crystal & space group & case & functional & remark & result \\
\hline
monoclinic Mg$_2$Hg$_2$SeTe$_3$ & Pm & - & B3LYP & - & computed energy band gap 1.1 eV \\
trigonal HgZnSTe & P3m1 & silver on the mercury site (AgHg) (next to 4 S), on 1 of 8 sublattice sites & DFT-PBEsol & - & a-axis length 4.202 Å; lattice parameter c 13.79 Å; average bond length at the dopant site (4 nearest neighbors) 2.495 Å; ΔV$_{atom}$/V$_{atom}$ -1.145 % \\
tetragonal ZrTi$_4$N$_5$ & I4/m & (001) surface, thickness t = 8.6 Å & DFT-PBEsol & - & vacuum work function 2.7 eV \\
orthorhombic SnC$_2$Si$_5$ & Amm2 & - & GFN1-xTB (tight binding) & doubtful: the average over energy may be far from the value at the Fermi level itself, and can even change the other way & density of states N(E) averaged over approximately E$_F$ ± 0.4 eV 0.196 states/eV per atom \\
monoclinic TaSnS$_4$ & P2/m & freestanding sheet, 2L & PBE+D3(BJ) & - & cleavage energy E$_{cl}$ 0.4 J m⁻² \\
arsenopyrite (iron arsenic sulfide) & - & (001) surface, thickness t = 7.9 Å & DFT-PBEsol & doubtful & surface formation energy 1.3 J m⁻² \\
orthorhombic MoCo$_2$B$_4$ & Immm & (001) surface, thickness t = 12.3 Å & DFT-PBEsol & - & computed energy band gap 0.0 eV \\
tetragonal MgHg$_2$Te$_3$ & I$\bar{4}$m2 & - & LAK & - & computed energy band gap 0.5 eV \\
Li2Au3Sn & C2/m & (010) surface, 4.2 Å film & SevenNet-0 (machine-learned potential) & - & surface formation energy 0.5 J m⁻² \\
trigonal InGa$_3$TeSe$_3$ & P3m1 & bismuth on the selenium site (BiSe) (site 2 of 3), x_Bi = 16.7% & PBE+D3(BJ) & - & a-axis length 3.900 Å; lattice parameter c 16.73 Å; average bond length at the dopant site (3 nearest neighbors) 2.825 Å; ΔV$_{atom}$/V$_{atom}$ 2.026 % \\
Cd4Se3S & P-43m & - & DFT-PBEsol & - & shear modulus (VRH average) 15.60 GPa; VRH-averaged elastic modulus E 42.73 GPa; formation energy referenced to the F$\bar{4}$3m phases of CdSe and CdS 4.210 meV/atom; polycrystalline Poisson's ratio ν (Hill average) 0.369; polycrystalline longitudinal elastic wave velocity v$_l$ 3.715 km/s; transverse wave speed c$_T$ in a polycrystalline solid 1.691 km/s \\
silicon-XII & - & neutral vacancy (VSi) (site 2 of 2), supercell size: 32 atoms, reference: pure elements & MACE-MPA-0 (machine-learned potential) & - & defect formation enthalpy ΔH$_f$ 1.9 eV \\